First-principles data

- α-cristobalite SiO2(101) with 4.9 single silanols per nm², etch step (*O)3GeF + HF(g) → (*O)2GeF2 + *OH (HF breaking the Ge-O back bond; Ge in place of the reacting Si atom), 1.63 nm² cell: transition-state theory on HSE06-D3(BJ)//r2SCAN+rVV10 with a ωB97M-V cluster correction (remark: r2SCAN+rVV10 missed its lab check on barriers; a lower path may exist) decadic logarithm of the barrier-crossing frequency per vacant site in s⁻¹ from the gas at 1 Torr and 25 °C -11.7, decadic logarithm of the barrier-crossing frequency per vacant site in s⁻¹ from the gas at 1 Torr and 250 °C -5.7, decadic logarithm of the barrier-crossing frequency per vacant site in s⁻¹ from the gas at 1 Torr and 600 °C -2.4, log10 of the rate constant in s⁻¹ for passage from the adsorbed state through the TS at 25 °C -11.5, log10 of the rate constant in s⁻¹ for passage from the adsorbed state through the TS at 250 °C -1.3, log10 of the rate constant in s⁻¹ for passage from the adsorbed state through the TS at 600 °C 4.0
- H-covered Si(110) surface, apart from the reacting sites, reaction SiH2Cl2(g) → SiHCl2* + H* (dissociative adsorption) at two bonded surface atoms (bare Si and bare Si), 1.25 nm² cell: transition-state theory on HSE06-D3(BJ)//r2SCAN+rVV10 with a ωB97M-V cluster correction (remark: r2SCAN+rVV10 missed its lab check on barriers) log10 of the number of barrier crossings per second per free site from the gas at 1 Torr, 400 °C 1.0, log10 of the number of barrier crossings per second per free site from the gas at 1 Torr, 600 °C 1.0, log10 of the number of barrier crossings per second per free site from the gas at 1 Torr, 800 °C 1.1, log10 of the number of barrier crossings per second per free site from the gas at 1 Torr, 1000 °C 1.2, common logarithm of the rate constant in s⁻¹ for the adsorbed reactant to cross the barrier at 400 °C 8.7, common logarithm of the rate constant in s⁻¹ for the adsorbed reactant to cross the barrier at 600 °C 9.4
- Si0.5Ge0.5(100) 2×1 with a single H bonded to each dimer atom, etch step (*Si)GeF3 + HF(g) → *SiH + GeF4(g) (HF breaking the last Ge-Si back bond; once the site has reacted with 2 HF), at a site where one Ge atom starts bonded to F at 1.72, F at 1.74, F at 1.74, Si at 2.39 Å, 1.22 nm² cell: transition-state theory on r2SCAN+rVV10 (remark: this method missed its lab check on barriers; a lower path may exist; one random arrangement of the alloy) common logarithm of the reaction frequency per free site in s⁻¹ at 25 °C, gas supplied at 1 Torr -22.5, common logarithm of the reaction frequency per free site in s⁻¹ at 250 °C, gas supplied at 1 Torr -11.8, common logarithm of the reaction frequency per free site in s⁻¹ at 600 °C, gas supplied at 1 Torr -5.9, lg(k/s⁻¹) at 25 °C, reactant already adsorbed -19.3, lg(k/s⁻¹) at 250 °C, reactant already adsorbed -5.8, lg(k/s⁻¹) at 600 °C, reactant already adsorbed 1.3